compound & symmetry & method & remark & energy of mixing from ScBiTe and ScBiSe in the P4/nmm structure [meV/atom] \\
\hline
Bi$_{2}$Sc$_{2}$TeSe & P4mm, No. 99 & HSE06 & doubtful: it includes the strain energy of another functional's geometry & 22.42 \\